Computed values

B3LYP-D4/C-PCM with no outer waters gives Hf(C2O4)2(OH)2(H2O)²⁻ (aq) (pentagonal bipyramidal, singlet, ligand bound by 4 carboxyl O; ligand, in any protonation state: oxalate) a smallest bond length r(Hf–O) to a ligand carboxyl group of 2.181 angstrom, a longest Hf–O(carboxyl) bond length of 2.231 angstrom, a Hf–O(hydroxide) bond distance of 2.033 angstrom and a bond length R(Hf–OH₂) of 2.318 angstrom.